1. interstitial-site C at the 64° asymmetric boundary joining (8 -9 1 12) and (3 2 -5 -18) grain surfaces in Ru (hcp), rank 2 among 106 sites, lowest MLIP energy first, solute density 0.8 nm⁻²: PBEsol + Landauer transport (remark: the same calculation in r2SCAN missed its lab check on pure metals' clean boundaries) additional specific resistance due to the solute 0.020 fΩ m², RA 0.712 fΩ m², mean electron reflection probability for incidence from the (8 -9 1 12) grain 54.1 %, mean electron reflection probability for incidence from the (3 2 -5 -18) grain 55.9 %, ballistic Landauer conductance per unit area 0.7727 ×10¹⁵ S/m²
2. polar orthorhombic (Pca21) Hf0.5Zr0.5O2 with Al on 12.5% of the cation sites, Si on 6.25% of the cation sites and compensating vacancies on 3.12% of the O sites, stress-free, one quasi-random Hf13Zr13Al4Si2O62 cell, single domain, axis 1 the long one and 3 along the polarization as counted from fluorite: PBEsol (remark: not checked against measurements; functionals disagree widely) piezoelectric coefficient e33 -1.71 C m⁻²
3. a-In–Ga–Zn–O with cation ratio In:Ga:Zn = 3:1:2, In atom (bonded to 6 O; 3.80 Å from the defect) at an O vacancy holding two H (charge +2; as one H on metal and a hydroxyl; the missing O was bonded to 2 In, 1 Ga and 1 Zn; nearest metals In at 2.0 Å, In at 2.2 Å, Ga at 2.2 Å, Zn at 2.9 Å and Ga at 3.4 Å): LAK on r2SCAN geometries (remark: such values missed their lab check, which had only other elements; a learned potential made the glass; the sign means little, as η is near 1) ¹¹⁵In quadrupolar coupling constant C_Q 376 MHz
4. dried amorphous SiO2, with strained, exposed Si and 1.4 free OH per nm², O atom (in CO; bonded to C) of reacted CO (inserted into a surface Si-O bond), coverage 0.69 per nm²: r2SCAN on r2SCAN+rVV10 geometries (remark: one small patch, and a learned potential made the glass; the surface is metastable, as it has a lower form; other products may be lower) ground-state QTAIM charge of O -1.15 e, Bader charge on O in the core-hole state, including the charge of the hole -0.65 e, increase in the adsorbate's Bader electron population with the core hole (an overestimate of the charge transfer) 0.40
5. hydroxylated α-Al2O3(0001) with a bridging OH density of 15.3 nm⁻², band of the O-H stretch of OH bonded to two Al (one mode per cell) at the reacting site after the step O-H* + O-MoF5* → (O)2MoF4* + HF (earlier: MoF6 binds at O-H and loses F as HF), cell area 1.4 nm²: r2SCAN+rVV10 (remark: such values missed their lab check in r2SCAN+rVV10; the product may have lower forms) harmonic frequency ω 3821 cm⁻¹, anharmonic vibrational frequency in the Morse approximation 3634 cm⁻¹, vibrational wavenumber in the harmonic approximation with hydrogen exchanged for deuterium 2781 cm⁻¹
6. Si2CN4 (Aea2, No. 41), boron incorporated on the nitrogen sublattice (BN), lattice site of multiplicity 8 and Wyckoff letter b, bonded to 1 C, bond lengths averaging 1.21 Å: HSE06 d_min(B–C), q = -1 1.36 Å, distance of the B atom from the lattice site, charge -1 0.17 Å, d_min(B–C), q = -2 1.38 Å, distance of the B atom from the lattice site, charge -2 0.65 Å
7. isolated TiO2(112) slab of 6 cation layers cleaved from bulk anatase (I41/amd), H2O coverage of 2 per 29 Å² on each side: r2SCAN+rVV10 (remark: not checked against measurements) interlayer separation Δz between cation planes 1 and 2 (plane 1 at the surface, two-face average) 2.306 Å, interlayer separation Δz between cation planes 2 and 3 (plane 1 at the surface, two-face average) 2.325 Å, interlayer separation Δz between cation planes 3 and 4 (plane 1 at the surface, two-face average) 2.321 Å
8. w-Al0.75Sc0.25N:In with In at 8.33% of cation sites, unstressed single-domain crystal, disorder represented by a single Al32Sc12In4N48 quasirandom cell: r2SCAN (remark: not checked against measurements) stiffness coefficient C11 313 GPa, stiffness coefficient C12 141 GPa, stiffness coefficient C13 123 GPa, stiffness coefficient C33 252 GPa, stiffness coefficient C44 97 GPa
9. gaseous [WCl5]2: ωB97M-V//PBE0-D3(BJ) (remark: a ground state's spin is unsure) ΔE(BS singlet − triplet) 1.0 kJ/mol
10. the gas-phase reaction SiH3(Me-amd) → SiH2(Me-amd) + H, Me-amd: N,N'-dimethylacetamidinato: CCSD(T)//PBE0-D3(BJ) DH_298 (bond dissociation enthalpy) 384.8 kJ/mol
11. InGaZnO4 (P2/m, No. 10), fluorine–aluminum complex (F_i–Al_Ga), Ga and Zn ordered in rows, charge +2, spin 3/2, about C1 symmetry, nucleus: Zn with 4 O at 1.94 to 2.00 Å, 4.23 Å from the atom with the most spin: r2SCAN on HSE06 geometries quadrupole coupling constant of ⁶⁷Zn -5.77 MHz, spin density integrated over the atom's Voronoi cell 0.013 electrons
12. symmetric Σ5 [001] tilt grain boundary on the (310) plane of CsCl-type NiAl containing Mn in place of Ni, segregant areal density 3.86 nm^-2: LDA + Landauer transport (remark: the same calculation in r2SCAN missed its lab check on pure metals' clean boundaries; what a magnetic solute adds depends strongly on the functional; may not be converged) additional specific resistance due to the solute 0.267 fΩ m², RA 0.817 fΩ m², average probability of electron reflection 45.1 %, ballistic Landauer conductance per unit area 0.5529 ×10¹⁵ S/m²
13. amorphous HfO2 with 6.7 OH per 100 Å² of surface, reaction C5H13O3Si* + H2 → C5H14O3Si + H* at a full inhibitor layer of trimethoxy(propyl)silane (bound by Si(nPr)(OMe)3 + H* → SiC5H13O2* + CH4O; 2.5 per nm²), 1.19 nm² supercell: optB88-vdW//r2SCAN+rVV10 (remark: r2SCAN+rVV10 missed its lab check on layers' densities and losses; one patch of a glass that a learned potential made; the reference surface relaxed to a lower form) reaction energy from the separated reactants to the adsorbed products 1.62 eV, energy of the separated products relative to the separated reactants 2.90 eV, desorption energy of the gaseous by-product 1.28 eV
14. Ru3Al2B2 (Cmmm, No. 65), r2SCAN-relaxed structure, c < a < b: LAK + Boltzmann transport with a constant relaxation time (remark: the same calculation in r2SCAN missed its lab check on Hall coefficients for a constant mean free path) weak-field ordinary Hall coefficient at 295 K with the magnetic field along the a axis 1.74 ×10⁻¹⁰ m³/C, ordinary low-field Hall coefficient RH for B ∥ b at 295 K (negative for electrons) 2.28 ×10⁻¹⁰ m³/C, low-field ordinary Hall coeff. (295 K, B ∥ c, n-type negative) 4.08 ×10⁻¹⁰ m³/C, directionally averaged low-field Hall coefficient R0 at T = 295 K 2.70 ×10⁻¹⁰ m³/C
15. P-for-S substitution in a freestanding 1T-phase HfS2 monolayer: r2SCAN+rVV10 (remark: one charge is never the lowest in HSE06 (negative U); such values missed their lab check) donor level (+/0) above Ev 0.28 eV, donor level (+/0) below Ec 1.34 eV, vacuum-referenced (+1/0) charge transition level -6.43 eV, acceptor level (0/-) above Ev 0.47 eV, acceptor level (0/-) below Ec 1.16 eV, vacuum-referenced (0/-1) charge transition level -6.24 eV
16. N on O's site in amorphous Ga-Zn oxide (Ga:Zn = 1:2), at an O site originally bonded to Zn at 1.95 Å, Zn at 1.97 Å, Zn at 2.00 Å, Zn at 2.02 Å, Fermi level at the conduction band minimum, against ½N2 and ½O2: HSE06 (remark: a learned potential made the glass; not checked against measurements, and a related check on crystals missed; one site in one model) ΔEf (charge +1) 5.76 eV, ΔEf (charge -1) 3.74 eV
17. GaAl7N8 (Cm, No. 8), nickel incorporated on the gallium sublattice (NiGa), ordered phase of the alloy: r2SCAN with HSE06 band edges (remark: less sure for a partly filled d or f shell; a charge may not be stable; the host's gap may be too narrow; this method missed its lab check) double donor level (2+/+) above Ev 0.10 eV, double donor level (2+/+) below Ec 5.13 eV
18. conversion of aqueous [Cu(H2O)6]²⁺ to [Cu(C2H4NO2)(H2O)3]⁺ with uptake of one C2H4NO2⁻ and loss of 3 H2O, ligand, in any protonation state: acetohydroxamate: PBE0-D3(BJ)/SMD//B3LYP-D4 with 12 explicit outer waters (remark: the same calculation in ωB97M-V/SMD missed its lab check; the method's mean absolute error on like measurements is 2.2 log units) log10 K_assoc at T = 25 °C 11.9
19. bilayer PtSe2 (antiparallel, AbC AcB stacking), out-of-plane pressure of 8 GPa, stacking labeled bottom to top, anions in uppercase: rev-vdW-DF2 (remark: not checked against measurements) potential step (top vacuum minus bottom vacuum) 139.0 mV, interlayer shear frequency ωS in the rigid-layer model 31.3 cm⁻¹, layer-breathing mode (LBM) frequency for rigid layers 57.2 cm⁻¹, electrostatic potential offset Δφ of the upper layer relative to the lower (averaged over atomic positions) 121.0 mV
20. a-In–Ga–Zn–O with cation ratio In:Ga:Zn = 10:1:1, O atom (bonded to 3 In and 1 Zn; 3.05 Å from the defect) at an O vacancy holding one H (charge -1; as H on metal; the missing O was bonded to 3 In; nearest metals Ga at 1.6 Å, In at 2.1 Å, In at 2.1 Å, In at 2.2 Å and In at 3.9 Å): r2SCAN (remark: not checked against measurements; a learned potential made the glass; it may ionize in a larger cell; metals trap two of the electrons, and in HSE06 such forms are almost never as stable as charge +1; without the cell's charged background, about 0.2 eV higher per unit of positive charge; with the core hole its sign may differ) initial-state chemical shift of the O 1s binding energy from its mean in the defect-free film 0.10 eV, initial-state chemical shift of the O 1s XPS binding energy from the same atom's defect-free value -0.01 eV
21. the Sc adatom on Sc/Si-terminated CrB-type ScSi(001), ideal cut: r2SCAN + transition-state theory with r2SCAN vibrations (remark: this method missed its lab check on pure metals' adatoms; may include the magnetism of the slab's underside; uses lower magnetic states in which it wasn't relaxed) log10 of the defect diffusivity perpendicular to [100] in cm²/s at 300 °C -16.0, log10(δD_s / cm³ s⁻¹) at 100 °C across [100], stoichiometric crystal -52.5, log10(δD_s / cm³ s⁻¹) at 300 °C across [100], stoichiometric crystal -37.3, log10(δD_s / cm³ s⁻¹) at 400 °C across [100], stoichiometric crystal -33.1
22. single gas-phase pair of neutral Zr and Xe atoms, positive sign corresponds to δ+ on Xe, lowest electronic state obtained: scalar-relativistic r2SCAN μ at 2.4 Å separation 1.43 D, μ at 2.6 Å separation 1.71 D, μ at 2.8 Å separation 1.79 D, μ at 3 Å separation 1.69 D, μ at 3.25 Å separation 1.40 D
23. clean (100) surface of TiN, TiCl4 adsorbed on a full inhibitor layer of aniline (bound by aniline → C6H6N* + ½ H2; 4.5 per nm²), at a gas pressure of 10 Pa, in a 1.78 nm² simulation cell: transition-state theory on optB88-vdW//r2SCAN+rVV10 (remark: not checked against measurements; its electronic state is in doubt; the adsorbed precursor has a lower state, perhaps behind a barrier; with estimated vibrations) common logarithm of the fraction of sites occupied by the intact molecule at equilibrium at 250 °C, disregarding reactions -7.9
24. SiI2N(C(CH3)(NCH(CH3)2))(CH(CH3)2)(ads) on CoSi(100) with Co/Si surface termination: r2SCAN+rVV10//rev-vdW-DF2 (remark: the same calculation in rev-vdW-DF2 missed its lab check; some starts fell apart, so it may be short-lived; the slab's lower magnetic state isn't used) ΔEf (references: CH4(g), NH3(g), SiH4(g), HI(g), H2(g)) 2.75 eV
25. O in place of one N atom 4.8 Å below the N-terminated ε-TaN(10-11) surface: BEEF-vdW on rescaled rev-vdW-DF2 geometries (remark: the same calculation in rev-vdW-DF2 missed its lab check on pure metals) substitution energy (O taken from gaseous H2O minus H2, N returned to gaseous NH3 minus 3/2 H2) 0.53 eV
26. gas-phase reaction Al(CH3CH(CH3)O)Cl2 → AlHCl2 + CH3C(CH3)O: rev-vdW-DF2//PBE0-D3(BJ) (remark: not checked against measurements) enthalpy change for the reaction at 298 K 161.6 kJ/mol
27. O vacancy with added H and OH near the interface of amorphous SiO2 on amorphous InGaZnO4 (model 2), 5.7 Å into the a-SiO2 from interface 1: r2SCAN (remark: one site in one model; this method missed its lab check) Si–H interatomic distance, q = 0 1.453 Å, harmonic Si–H stretching wavenumber in charge state 0 2413 cm⁻¹, anharmonic Si-H stretch vibration wavenumber, q = 0 2360 cm⁻¹, harmonic Si-D stretching-mode wavenumber in the 0 charge state 1736 cm⁻¹, anharmonic Si-D stretch wavenumber at charge state 0 1708 cm⁻¹
28. ligand-exchange equilibrium [Co(C2H7NO)(H2O)4]²⁺ + C2H7NO ⇌ [Co(C2H7NO)2(H2O)2]²⁺ + 2 H2O in water, ligand, in any protonation state: ethanolamine: PBE0-D3(BJ)/SMD//B3LYP-D4 with 12 explicit outer waters (remark: the same calculation in ωB97M-V/SMD missed its lab check; the method's mean absolute error on like measurements is 2.2 log units) log10 K_assoc at T = 25 °C 6.1
29. oxidation of the silicon–hydrogen bond of SiH2F-H with H2O2 in aqueous medium, extra explicit H2O: 3, etchant: 1 mol/L, path: alternative to lowest found, mechanism: multistep oxidation: PBE0-D3(BJ)/SMD//B3LYP-D4 (remark: this method missed its lab check; rough, as a constrained structure stands in for a saddle) Gibbs energy of activation at 25 °C taken as the largest increase from the reactants or any preceding minimum 89.3 kJ/mol
30. *Ir(CH2CHCH2)(CO)3 + *H → *Ir(CO)3 + *CH3CHCH2 on Ir(211): r2SCAN+rVV10//rev-vdW-DF2 (remark: this method puts whole depositions too far uphill) energy of reaction with all species adsorbed separately -1.58 eV
31. amorphous Ga-Zn-O with Ga:Zn = 5:1, Ga atom (bonded to 4 O; 3.56 Å from the defect) at an O vacancy (charge 0; the missing O was bonded to 3 Ga; nearest metals Ga at 1.5 Å, Ga at 1.9 Å, Ga at 2.5 Å, Ga at 3.1 Å and Ga at 3.5 Å): LAK on r2SCAN geometries (remark: such values missed their lab check; a learned potential made the glass) ⁷¹Ga quadrupole coupling C_Q (eQV_zz/h) -16.7 MHz
32. gas-phase reaction Al(OtBu)3 + H2O → Al(OH)(OtBu)2 + tBuOH: ωB97M-V//PBE0-D3(BJ) (remark: not checked against measurements) ΔH(298 K) of reaction 4.8 kJ/mol, ΔG (298 K, 1 bar) -8 kJ/mol, ΔG (500 K, 1 bar) -19 kJ/mol, ΔG (700 K, 1 bar) -31 kJ/mol